Calculated properties

When an O atom (bonded to 3 Ga; 3.17 Å from the defect) at interstitial H (charge -1; as a hydroxyl; nearest metals Ga at 2.4 Å, Zn at 2.4 Å, Ga at 2.5 Å, Ga at 2.5 Å and In at 2.8 Å) in non-crystalline In–Ga–Zn oxide with [In]:[Ga]:[Zn] = 1:4:1 is calculated with HSE06 on r²SCAN geometries (remark: such values missed their lab check; a learned potential made the glass; metals trap two of the electrons, and in HSE06 such forms are almost never as stable as charge +1), the ¹⁷O quadrupole coupling constant (C_Q) is 5.63 MHz.

When Ti diffusion along the coincidence interface of Ir(111) with N-terminated TiN(111) (matched at 16:13 surface cells, rotated by 13.9°, TiN strained by 0.8% and 0.8%) is calculated with DFT (r2SCAN) (remark: this method missed its lab check; an idealized interface), the segregation energy from the energetically most favorable site in bulk iridium (negative if exothermic) is -1.37 eV.

When a Zn atom (bonded to 4 O; 3.65 Å from the defect) at interstitial H (charge +1; as a hydroxyl; nearest metals Zn at 2.3 Å, Zn at 2.4 Å, Ga at 2.5 Å, Zn at 2.5 Å and Zn at 2.5 Å) in amorphous Ga-Zn mixed oxide with a molar Ga-to-Zn ratio of 1:2 is calculated with DFT (r2SCAN) (remark: such values missed their lab check; a learned potential made the glass), the ⁶⁷Zn NMR quadrupolar coupling parameter C_Q is 19.7 MHz and the electric field gradient asymmetry parameter is 0.79.

When an O atom (in C3NiO3; bonded to C; O-C 1.16 Å; one of 2 alike) of the adsorbed product of the step Ni(CO)4 → Ni(CO)3* + CO* on bare Ir(111) (coverage 0.98 per nm²) is calculated with r²SCAN+rVV10 (remark: the product may have lower forms), the height above the topmost non-hydrogen atom of the adsorbate-free surface is 3.1 Å.

We ran r²SCAN+rVV10 on a top Zr atom (originally bonded to 6 F; already out on the surface, 6.4 Å from its lattice site) carrying 1 CO on fluorinated (-111)-oriented slab of monoclinic ZrO2 with 18.0 × 10¹⁴ fluorine atoms per cm² (restructured surface, 1.33 nm² supercell) (remark: a state may be metastable; the surface has many rebuilt forms, and lower ones may exist; the surface is metastable, as it has a lower form) and found that its Bader net atomic charge (NAC) of Zr is 2.82 e, its net Bader charge of all ligands is 0.07 e, its outward relaxation of the Zr atom is -0.20 Å, its shortest Zr-surface bond distance, d_min is 2.02 Å and its number of surface atoms still bonded to the Zr atom is 3.

We ran CCSD(T)//ωB97X-D3(BJ) on the gas-phase dissociative ionization e⁻ + HfCp(OMe) → HfCp + OCH3⁺ (rearranged) + 2 e⁻ (remark: not checked against measurements; spin-contaminated) and found that its reaction threshold energy from thermochemistry at 0 K is 12.39 eV.

When the first transition state for oxidising the In-N bond of the cluster InCl2(H2O)-NH2 (modelling InN) with H2O2 in water (3 further explicit waters, etchant at 1 mol/L, multistep oxidation; at this point: In-O forms and H transfer) is calculated with ωB97M-V/SMD//B3LYP-D4, the Wiberg bond order (WBO) of the indium–nitrogen bond to the leaving group is 0.36, the central In atomic charge (IAO) is 1.32 e, the net atomic charge of the leaving N from IAO population analysis is -0.81 e and the Wiberg index of the developing In···O bond is 0.16.

When a near-interface Ga dangling bond (three N neighbours) with an extra H, HfO2 on GaN(0001) (0.7 Å inside GaN from interface 1, HfO2/GaN on the (0001) Ga face) is calculated with HISS (remark: one site in one model; shallow levels aren't counted; a lower structure may be missing; a form with H as a separate proton is probably lower), the stable charge state across the GaN band gap is 0.00 e.

When an ordered monolayer of the carboxylic acid C7H6O2 (R-COOH → RCOO* + H*, R = phenyl, H* on a surface anion) on pristine (10-10) face of GaN (surface density 3.04 molecules per nm², 1 in each cell) is calculated with rev-vdW-DF2 (remark: this kind of calculation missed its lab check; such changes were mostly too negative), the work function shift ΔΦ on coating (vacuum-level step, excluding band bending) is -1.42 eV.

We ran transition-state theory on HSE06-D3(BJ)//r²SCAN+rVV10 with a ωB97M-V cluster correction on the etch step (*O)2SiF2 + HF(g) + HF(g) → (*O)SiF3 + *OH + HF(g) (HF breaking the Si-O back bond, with a second HF as the proton's relay; once the site has reacted with 1 HF) on α-quartz SiO2(10-10) with 7.6 vicinal silanols per nm² (1.31 nm² cell) (remark: r2SCAN+rVV10 missed its lab check on barriers; a higher saddle may lie on the way) and found that its base-10 logarithm of the first-order rate constant in s⁻¹ for reaction of the adsorbed reactant at 25 °C is -19.8, its base-10 logarithm of the first-order rate constant in s⁻¹ for reaction of the adsorbed reactant at 250 °C is -6.7 and its base-10 logarithm of the first-order rate constant in s⁻¹ for reaction of the adsorbed reactant at 600 °C is 0.2.

When 3C-SiC (F-43m) with In on 6.25% of the C sites (3.0×10²¹ cm⁻³) (periodic array of neutral dopants, at the undoped r2SCAN lattice, no spin-orbit coupling) is calculated with DFT (r2SCAN) (remark: not checked against measurements; the valence band edge is ill-defined), the calculated mean energy of the second-lowest majority-spin in-gap impurity band relative to the VBM is 1.45 eV, the calculated lower band edge of the next-to-lowest majority-spin impurity band in the gap, above E_V is 1.02 eV, the calculated upper edge of the second-lowest majority-spin in-gap impurity band relative to the VBM is 1.87 eV, the filling of the second-lowest majority-spin dopant-induced band in the gap is 83 %, the on-site In contribution to the second-lowest majority-channel impurity band in the forbidden gap is 31 % and the projected weight on the indium dopant's neighbours of the second-lowest majority-spin impurity band in the band gap is 24 %.

When atomic N adsorbed on Co(0001), with a full layer of H in fcc hollows (coverage 1.19 per nm², reacted: NH (with H from the surface, on Co)) is calculated with vdW-DF2 (remark: not checked against measurements; other products may be lower), the reactive adsorption energy from the gas (negative if exothermic) is -4.95 eV.

When polar orthorhombic HfO2 (space group 29) with cation-site La at 6.25% and compensating O vacancies on 1.56% of the O sublattice (Hf30La2O63 SQS supercell, one configuration, matched to the polar phase's (001) plane at +2% biaxial strain, own lowest-energy orientation) is calculated with DFT (LDA) (remark: not checked against measurements), the pseudocubic short-axis length is 4.942 Å, the intermediate pseudocubic lattice constant is 5.103 Å and the longest pseudocubic axis is 5.315 Å.

When nickel impurity atoms dissolved in Pd2Si in P-62m (element-rich limits at μ_i = μ_i(pure element) or where a vacancy formation energy reaches zero, other compounds neglected) is calculated with DFT (r2SCAN) (remark: not checked against measurements; this route is in doubt), the Q_int (equilibrium, Pd-rich, from the most stable site) is 2.27 eV and the Q_int (equilibrium, Si-rich, from the most stable site) is 2.90 eV.

We ran DFT (r2SCAN) on Nb on W's site next to interstitial H in 2H-WS2 in P63/mmc (2H polytype, at the measured lattice, charge 0, C2v symmetry, local vibrational mode: the 5th highest of 5, mostly of atoms other than the defect's H, in a phonon gap) (remark: its lab check passed, but had no case like this) and found that its harmonic vibrational wavenumber is 210 1/cm.

When an Ag atom inserted into amorphous HfSiO4 (energetically preferred site of each cell, arithmetic mean over cells) is calculated with DD-PBE0 on r²SCAN geometries (remark: not checked against measurements; a learned potential made the glass), the (+2/+1) thermodynamic transition level above the valence band edge is 1.41 eV and the (+1/-1) thermodynamic transition level above the valence band edge is 5.35 eV.

We ran r²SCAN+rVV10//rev-vdW-DF2 on the reaction Al(Me-amd)I* → AlI* + Me-amd* on Al/Cu-terminated η2-CuAl(001) (axes b < c < a) (Me-amd: N,N'-dimethylacetamidinate) (remark: the same calculation in rev-vdW-DF2 missed its lab check; the saddle has no imaginary mode on a rigid slab) and found that its energy barrier for the surface reaction from the adsorbed initial state is 1.09 eV.

We ran RPBE on r²SCAN geometries on Ti diffusion via vacancies in AlSc in Pm-3m (occupying the Al lattice site, associated with a missing Al atom) (remark: the same calculation in r2SCAN missed its lab check; the whole cell distorts, so it may depend on the cell's size; an upper bound) and found that its Q at fixed vacancy concentration is 2.64 eV.

We ran DD-PBE0 on HSE06 geometries on Nb at the Si position in 4H-SiC (4H polytype, charge -1, spin 1, on the quasi-cubic site of Si, about C3v symmetry, nucleus: Si with 4 C at 1.83 to 1.90 Å, 3.13 Å from the atom with the most spin, mean of 6 alike) (remark: the isotropic part lacks core polarization) and found that its A_iso(²⁹Si) is -22.6 MHz and its silicon-29 dipolar hyperfine coupling constant (A∥ − A_iso)/2 is -1.10 MHz.

When the gas-phase reaction W(OH)F5 + H2O → W(OH)2F4 + HF is calculated with ωB97X-D3(BJ), the length of the new tungsten–oxygen bond in the first reaction product is 1.84 Å, the BO_Mayer(W–O) of the new bond in product 1 is 1.26, the q_W (Hirshfeld, product 1) is 0.93 e, the H–F internuclear separation for the new bond in the second-listed product is 0.93 Å and the BO_Mayer(H–F) of the new bond in product 2 is 0.97.

We ran r²SCAN with a full core hole on an O atom (neighbours Ga at 1.84 Å (which has 4 O), In at 2.10 Å (5 O), In at 2.18 Å (6 O)) in amorphous In-Ga-Zn oxide (In:Ga:Zn = 2:3:1) (defect-free, quenched sample 8, 1 eV broadening, energy scale calibrated to ZnO's measured peak) (remark: such values missed their lab check; a learned potential made the glass) and found that its O K-edge absorption onset at a cross section of 0.25 Mb is 531.97 eV, its normalized first moment of the O K-edge XAS spectrum over 528–548 eV is 538.66 eV, its X-ray absorption peak energy E_p (O K edge, 1st of 4 peaks) is 533.9 eV, its hν at the 2nd of 4 O K-edge absorption maxima is 537.9 eV, its O K-edge photoabsorption peak location (no. 3 of 4) is 540.2 eV and its energy of the 4th of 4 peaks in the oxygen K-edge X-ray absorption spectrum is 545.5 eV.

We ran PBE0-D3(BJ) on r²SCAN+rVV10 geometries on the reaction Si-CH3 + H2S → Si-SH + CH4 of one molecule with one Si-CH3 bond in organosilica glass (SiCOH) with equimolar CH3 and Si (model composition Si22C22O33H66) (at one typical 1.84 Å bond, attacked Si bonded to O at 1.62, 1.63, 1.63 Å and C at 1.84 Å, leaving C bonded to 3 H and 1 Si at 111°, 111° and 111° to the bond) (remark: the glass is a bond-switching model) and found that its calculated Γ-point band gap of the cell before the molecule is introduced is 7.65 eV, its calculated E_g(Γ) of the cell in the reactant complex is 6.79 eV, its calculated band gap E_g at Γ for the transition structure is 6.01 eV and its calculated zone-center band gap of the reacted supercell is 7.07 eV.

When an O atom (bonded to 1 In and 3 Zn; to 1 In and 2 Zn without the defect; 3.93 Å from the defect) at interstitial H (charge +1; as a hydroxyl; nearest metals Zn at 2.2 Å, Zn at 2.3 Å, Zn at 2.5 Å, Zn at 2.7 Å and Zn at 2.7 Å) in amorphous In-Zn mixed oxide with a molar In-to-Zn ratio of 1:3 is calculated with DFT (r2SCAN) (remark: not checked against measurements; a learned potential made the glass; without the cell's charged background, about 0.2 eV higher per unit of positive charge; with the core hole its sign may differ), the O 1s binding energy shift in the initial-state approximation, relative to the O mean in the pristine film is -0.43 eV and the initial-state chemical shift of the O 1s XPS binding energy from the same atom's defect-free value is 0.17 eV.

We ran rev-vdW-DF2 on SiH3SiHSiH3 adsorbed on Si-terminated CoSi2(111) precovered with 2.7 Me-amd per nm² (1.49 nm² cell, Me-amd: N,N'-dimethylacetamidinate) (remark: this method missed its lab check on clean surfaces; a bond is so stretched that an adsorbate may be little more than its pieces; an adsorbed state may be short-lived; the layer has a lower arrangement that the search missed; the clean surface was searched harder than the layer; the clean surface's cell may differ in width) and found that its ΔE_ads relative to the clean surface (positive = weaker adsorption) is 1.09 eV.